Simulation summary

r2SCAN+rVV10 run on NH₂ on (1×1)-H/Ru(0001), H at fcc sites, coverage 0.99 per nm², intact (remark: at best metastable, as a reacted form is lower in r2SCAN+rVV10; a bond of the surface opens) finished: shortest bond length between an N atom of the adsorbate and an Ru atom of the surface = 2.09 Å, largest change in N-H bond length on adsorption = -0.011 Å
r2SCAN+rVV10 run on NEt3 adsorbed on bare RuO2(110), coverage 0.85 per nm², intact (remark: the slab's magnetism is unchecked; the slab's magnetism is probably much exaggerated) finished: shortest bond length between an N atom of the adsorbate and an Ru atom of the surface = 2.40 Å, largest change in C-N bond length on adsorption = 0.045 Å, largest change in C-H bond length on adsorption = 0.016 Å
vdW-DF2 run on ZrCp(NMe2)3 adsorbed on bare RuAl(110), coverage 1.00 per nm², intact finished: shortest bond length between an N atom of the adsorbate and an Ru atom of the surface = 2.36 Å
rev-vdW-DF2 run on CH₃NC(CH₃)N adsorbed on CsCl-type RuSi(110) with Ru/Si termination finished: closest N(ads)–Ru(surf) contact = 2.11 Å, closest N(ads)–Si(surf) contact = 1.76 Å, max. C-N bond length (adsorbate) = 1.44 Å, carbon–carbon bond length in the adsorbate = 1.49 Å